Crystal  Case  Theory  Remark  Result
vapor-phase conversion of IrCl3 into Ir(C2H5)Cl3I via CH3CH2I oxidative addition  -  ωB97M-V//ωB97X-D3(BJ)  this method missed its lab check on transition metals' reaction enthalpies; strong spin-orbit coupling is left out; the path may end in a higher isomer of the product  ΔH of reaction at 298 K -79.8 kJ/mol; Δ$_{r}$G(100 °C, 1 bar) -6.3 kJ/mol; Δ$_{r}$G(200 °C, 1 bar) 13.5 kJ/mol; Δ$_{r}$G(300 °C, 1 bar) 33.0 kJ/mol; Δ$_{r}$G(400 °C, 1 bar) 52.3 kJ/mol
reaction of HfI$_{4}$ with PH$_{3}$ to form Hf(PH$_{2}$)I$_{3}$ and HI in the gas phase  -  CCSD(T)//ωB97X-D3(BJ)  the same calculation in ωB97M-V missed its lab check on transition metals' reaction enthalpies  ΔH of reaction at 298 K 133.5 kJ/mol
reaction of Mo(OH)$_{3}$F$_{3}$ with H$_{2}$O to form Mo(OH)$_{4}$F$_{2}$ and HF in the gas phase  -  PBE0-D3(BJ)//ωB97X-D3(BJ)  the same calculation in ωB97M-V missed its lab check on transition metals' reaction enthalpies  ΔH of reaction at 298 K 22.7 kJ/mol
gas-phase ligand exchange Sc(Me-amd)Cp2 + AlH3 → ScHCp2 + AlH2(Me-amd)  Me-amd: N,N'-dimethylacetamidinate  ωB97M-V//ωB97X-D3(BJ)  not checked against measurements  ΔH of reaction at 298 K 1.9 kJ/mol; Δ$_{r}$G(100 °C, 1 bar) -6.2 kJ/mol; Δ$_{r}$G(200 °C, 1 bar) -9.1 kJ/mol; Δ$_{r}$G(300 °C, 1 bar) -12.0 kJ/mol; Δ$_{r}$G(400 °C, 1 bar) -15.1 kJ/mol
gas-phase oxidative addition of H$_{2}$S to RhCl(CO)$_{2}$ to form RhH(SH)Cl(CO)$_{2}$  -  PW6B95-D3(BJ)//ωB97X-D3(BJ)  the same calculation in ωB97M-V missed its lab check on transition metals' reaction enthalpies  ΔH of reaction at 298 K -34.1 kJ/mol
ligand-exchange pathway from SiBr$_{4}$ + GeH$_{4}$ to SiHBr$_{3}$ + GeH$_{3}$Br in the gas phase  -  ωB97M-V//ωB97X-D3(BJ)  not checked against measurements  ΔH of reaction at 298 K 6.8 kJ/mol; Δ$_{r}$G(100 °C, 1 bar) -5.2 kJ/mol; Δ$_{r}$G(200 °C, 1 bar) -8.7 kJ/mol; Δ$_{r}$G(300 °C, 1 bar) -12.4 kJ/mol; Δ$_{r}$G(400 °C, 1 bar) -16.0 kJ/mol
the gas-phase protolysis W(OH)3F3 + H2O → W(OH)4F2 + HF  -  ωB97M-V//ωB97X-D3(BJ)  this method missed its lab check on transition metals' reaction enthalpies  ΔH of reaction at 298 K 33.2 kJ/mol; Δ$_{r}$G(100 °C, 1 bar) 33.0 kJ/mol; Δ$_{r}$G(200 °C, 1 bar) 32.8 kJ/mol; Δ$_{r}$G(300 °C, 1 bar) 32.4 kJ/mol; Δ$_{r}$G(400 °C, 1 bar) 31.9 kJ/mol
protonolysis channel of the gas-phase Co(CH$_{2}$CHCH$_{2}$)(CO)$_{3}$ + (CH$_{3}$)$_{3}$CNH$_{2}$ reaction leading to Co((CH$_{3}$)$_{3}$CNH)(CO)$_{3}$ + CH$_{3}$CHCH$_{2}$  -  r2SCAN-D4//ωB97X-D3(BJ)  the same calculation in ωB97M-V missed its lab check on transition metals' reaction enthalpies; a ground state's spin is unsure  ΔH of reaction at 298 K 93.1 kJ/mol
ligand-exchange pathway from SiH(CH$_{3}$)$_{3}$ + SiCl(CH$_{3}$)$_{3}$ to SiHCl(CH$_{3}$)$_{2}$ + Si(CH$_{3}$)$_{4}$ in the gas phase  -  r2SCAN-D4//ωB97X-D3(BJ)  not checked against measurements  ΔH of reaction at 298 K 6.4 kJ/mol
gas-phase abstraction Rh(C2H4)2(acac) + Br → Rh(CH3C(O)CHC(CH2)O)(C2H4)2 + HBr  acac: acetylacetonate  r2SCAN-D4//ωB97X-D3(BJ)  the same calculation in ωB97M-V missed its lab check on transition metals' reaction enthalpies  ΔH of reaction at 298 K 6.4 kJ/mol
reaction of Nb(CH$_{3}$)$_{3}$Cl$_{2}$ with CH$_{3}$OH to form Nb(CH$_{3}$O)(CH$_{3}$)$_{3}$Cl and HCl in the gas phase  -  CCSD(T)//ωB97X-D3(BJ)  the same calculation in ωB97M-V missed its lab check on transition metals' reaction enthalpies  ΔH of reaction at 298 K -17.8 kJ/mol
the gas-phase protolysis Al(CH3)2Cl + (CH3)3CNH2 → Al((CH3)3CNH)(CH3)Cl + CH4  -  CCSD(T)//ωB97X-D3(BJ)  -  ΔH of reaction at 298 K -96.7 kJ/mol
the gas-phase abstraction Ta(CH3)3Cl2 + SiCl3 → Ta(CH3)3Cl + SiCl4  -  ωB97M-V//ωB97X-D3(BJ)  this method missed its lab check on transition metals' reaction enthalpies; strong spin-orbit coupling is left out  ΔH of reaction at 298 K -46.5 kJ/mol; Δ$_{r}$G(100 °C, 1 bar) -50.2 kJ/mol; Δ$_{r}$G(200 °C, 1 bar) -51.9 kJ/mol; Δ$_{r}$G(300 °C, 1 bar) -53.8 kJ/mol; Δ$_{r}$G(400 °C, 1 bar) -55.8 kJ/mol
the gas-phase protolysis Ta((CH3)3CN)(N(CH3)2)3 + HCOOH → Ta((CH3)3CN)(N(CH3)2)2(HCOO) + HN(CH3)2  -  PW6B95-D3(BJ)//ωB97X-D3(BJ)  the same calculation in ωB97M-V missed its lab check on transition metals' reaction enthalpies  ΔH of reaction at 298 K -82.5 kJ/mol
reaction of WOF$_{4}$ with H$_{2}$O$_{2}$ to form WO(OOH)F$_{3}$ and HF in the gas phase  -  ωB97M-V//ωB97X-D3(BJ)  this method missed its lab check on transition metals' reaction enthalpies  ΔH of reaction at 298 K 12.9 kJ/mol; Δ$_{r}$G(100 °C, 1 bar) 18.6 kJ/mol; Δ$_{r}$G(200 °C, 1 bar) 19.9 kJ/mol; Δ$_{r}$G(300 °C, 1 bar) 21.0 kJ/mol; Δ$_{r}$G(400 °C, 1 bar) 21.9 kJ/mol
gas-phase oxidative addition of CH$_{4}$ to Rh(CH$_{2}$CHCH$_{2}$)(CO)$_{2}$ to form RhH(CH$_{2}$CHCH$_{2}$)(CH$_{3}$)(CO)$_{2}$  -  CCSD(T)//ωB97X-D3(BJ)  the same calculation in ωB97M-V missed its lab check on transition metals' reaction enthalpies; a species has a lower, rearranged form  ΔH of reaction at 298 K 107.8 kJ/mol
the gas-phase ligand exchange MoH2(EtCp)2 + Zn(C2H5)2 → MoH(C2H5)(EtCp)2 + ZnH(C2H5)  -  r2SCAN-D4//ωB97X-D3(BJ)  not checked against measurements  ΔH of reaction at 298 K 49.0 kJ/mol
gas-phase protolysis MoCp2Cl2 + CH3OH → Mo(CH3O)CpCl2 + CpH  -  PW6B95-D3(BJ)//ωB97X-D3(BJ)  the same calculation in ωB97M-V missed its lab check on transition metals' reaction enthalpies  ΔH of reaction at 298 K 77.1 kJ/mol
gas-phase oxidative addition Rh(MeCp) + CH3OH → RhH(CH3O)(MeCp)  -  ωB97M-V//ωB97X-D3(BJ)  this method missed its lab check on transition metals' reaction enthalpies  ΔH of reaction at 298 K -97.9 kJ/mol; Δ$_{r}$G(100 °C, 1 bar) -32.4 kJ/mol; Δ$_{r}$G(200 °C, 1 bar) -14.1 kJ/mol; Δ$_{r}$G(300 °C, 1 bar) 4.1 kJ/mol; Δ$_{r}$G(400 °C, 1 bar) 22.2 kJ/mol
reaction of AlH$_{2}$F with H$_{2}$ to form AlH$_{3}$ and HF in the gas phase  -  PW6B95-D3(BJ)//ωB97X-D3(BJ)  -  ΔH of reaction at 298 K 178.0 kJ/mol
ligand-exchange pathway from W(CH$_{3}$)$_{6}$ + AlH$_{3}$ to WH(CH$_{3}$)$_{5}$ + AlH$_{2}$(CH$_{3}$) in the gas phase  -  PW6B95-D3(BJ)//ωB97X-D3(BJ)  not checked against measurements  ΔH of reaction at 298 K -47.5 kJ/mol
reaction of B(CH$_{3}$)(OH)$_{2}$ with H$_{2}$O to form B(OH)$_{3}$ and CH$_{4}$ in the gas phase  -  CCSD(T)//ωB97X-D3(BJ)  -  ΔH of reaction at 298 K -119.6 kJ/mol
gas-phase protolysis Cu(P(CH3)3)Cp + HCl → Cu(P(CH3)3)Cl + CpH  -  PBE0-D3(BJ)//ωB97X-D3(BJ)  the same calculation in ωB97M-V missed its lab check on transition metals' reaction enthalpies  ΔH of reaction at 298 K -51.9 kJ/mol
ligand-exchange pathway from SiCl$_{2}$(CH$_{2}$CH$_{3}$)$_{2}$ + Zn(C$_{2}$H$_{5}$)$_{2}$ to SiCl(CH$_{2}$CH$_{3}$)$_{3}$ + Zn(C$_{2}$H$_{5}$)Cl in the gas phase  -  CCSD(T)//ωB97X-D3(BJ)  not checked against measurements  ΔH of reaction at 298 K -65.2 kJ/mol
gas-phase reaction CH3C(CH3)NCHCH2 → CH3C(CH3)N + CH2CH  -  RPBE//PBE0-D3(BJ)  not checked against measurements  molar reaction enthalpy at 298 K 327.1 kJ/mol
reaction of TaFI$_{4}$ with HF to form TaF$_{2}$I$_{3}$ and HI in the gas phase  -  r2SCAN-D4//ωB97X-D3(BJ)  the same calculation in ωB97M-V missed its lab check on transition metals' reaction enthalpies  ΔH of reaction at 298 K -66.2 kJ/mol
ligand-exchange pathway from TaH$_{3}$I$_{2}$ + BH$_{3}$ to TaH$_{4}$I + BH$_{2}$I in the gas phase  -  ωB97M-V//ωB97X-D3(BJ)  not checked against measurements  ΔH of reaction at 298 K 111.2 kJ/mol; Δ$_{r}$G(100 °C, 1 bar) 106.1 kJ/mol; Δ$_{r}$G(200 °C, 1 bar) 104.1 kJ/mol; Δ$_{r}$G(300 °C, 1 bar) 101.9 kJ/mol; Δ$_{r}$G(400 °C, 1 bar) 99.6 kJ/mol
reaction of SiClF$_{2}$CH$_{3}$ with HF to form SiClF$_{3}$ and CH$_{4}$ in the gas phase  -  PBE0-D3(BJ)//ωB97X-D3(BJ)  -  ΔH of reaction at 298 K -118.9 kJ/mol
ligand-exchange pathway from TaCl$_{5}$ + GeH$_{4}$ to TaHCl$_{4}$ + GeH$_{3}$Cl in the gas phase  -  r2SCAN-D4//ωB97X-D3(BJ)  not checked against measurements  ΔH of reaction at 298 K 63.0 kJ/mol
gas-phase oxidative addition RhCp(CO) + SiHCl3 → RhH(SiCl3)Cp(CO)  -  PW6B95-D3(BJ)//ωB97X-D3(BJ)  the same calculation in ωB97M-V missed its lab check on transition metals' reaction enthalpies  ΔH of reaction at 298 K -223.4 kJ/mol
the gas-phase ligand exchange Ru(C2H5)Cp(CO)2 + TiCl4 → RuCpCl(CO)2 + Ti(C2H5)Cl3  -  PBE0-D3(BJ)//ωB97X-D3(BJ)  not checked against measurements  ΔH of reaction at 298 K 58.7 kJ/mol
reaction of Al(C$_{2}$H$_{5}$)$_{2}$I with HI to form Al(C$_{2}$H$_{5}$)I$_{2}$ and C$_{2}$H$_{6}$ in the gas phase  -  ωB97M-V//ωB97X-D3(BJ)  -  ΔH of reaction at 298 K -149.6 kJ/mol; Δ$_{r}$G(100 °C, 1 bar) -152.4 kJ/mol; Δ$_{r}$G(200 °C, 1 bar) -153.1 kJ/mol; Δ$_{r}$G(300 °C, 1 bar) -153.6 kJ/mol; Δ$_{r}$G(400 °C, 1 bar) -153.9 kJ/mol